Simulation summary

- H/Si(110) (H-capped everywhere but the reacting site), band of the rock of SbH2 bonded to Si (one mode per cell) at the reacting site after the step SbH3(g) → SbH2* + H* (at two bonded surface atoms (bare Si and bare Si)), 1.3 nm² cell: r2SCAN+rVV10 (remark: not checked against measurements; this method's intensities are noisy on Si and Ge, and weak ones by twofold or more; the product may have lower forms) infrared intensity I$_{⊥}$ (per cell, field perpendicular to the surface plane) 1.2 km/mol